First-principles data

## AgIn5Te8 (P-42m)
r2SCAN + spin-orbit coupling results
remark: The undoped crystal's own electrons and holes change the coefficient by 10 μV/K or more up to 10¹⁸ per cm³ at 600 K and up to 10¹⁹ at 900 K, and the second set's often at heavier doping and lower temperature too. Those values, of which some even have their sign reversed, hang on the gap, and on giving electrons and holes the same relaxation time. r2SCAN usually makes a gap too narrow. HSE06 gives these bands a gap of 0.90 eV
undoped Seebeck coefficient (300 K): -578 μV/K
undoped Seebeck coefficient (600 K): -371 μV/K
undoped Seebeck coefficient (900 K): -274 μV/K

## anti-Ruddlesden–Popper Ba4As2O (I4/mmm)
r2SCAN + spin-orbit coupling results
remark: The undoped crystal's own electrons and holes change the coefficient by 10 μV/K or more up to 10¹⁸ per cm³ at 900 K, and the second set's often at heavier doping and lower temperature too. Those values hang on the gap, and on giving electrons and holes the same relaxation time. r2SCAN usually makes a gap too narrow. HSE06 gives these bands a gap of 1.13 eV
undoped Seebeck coefficient (a, 600 K): -272 μV/K
undoped Seebeck coefficient (a, 900 K): -267 μV/K
undoped Seebeck coefficient (c, 600 K): -423 μV/K
undoped Seebeck coefficient (c, 900 K): -300 μV/K

## BaPdF4 (I4/mcm)
r2SCAN + spin-orbit coupling results
remark: The undoped crystal's own electrons and holes change the coefficient by 10 μV/K or more up to 10¹⁸ per cm³ at 900 K, and the second set's often at heavier doping and lower temperature too. Those values hang on the gap, and on giving electrons and holes the same relaxation time. r2SCAN usually makes a gap too narrow. HSE06 gives these bands a gap of 3.75 eV; The holes are so heavy that they may hop rather than move in bands, which the calculation assumes
undoped Seebeck coefficient (a, 900 K): -786 μV/K
undoped Seebeck coefficient (c, 900 K): -1065 μV/K

## triclinic YCuW2O8 (P-1)
r2SCAN + spin-orbit coupling results
remark: The undoped crystal's own electrons and holes change the coefficient by 10 μV/K or more up to 10¹⁸ per cm³ at 900 K, and the second set's often at heavier doping and lower temperature too. Those values hang on the gap, and on giving electrons and holes the same relaxation time. r2SCAN usually makes a gap too narrow. HSE06 gives these bands a gap of 2.35 eV
undoped Seebeck coefficient (600 K): -577 μV/K
undoped Seebeck coefficient (900 K): -439 μV/K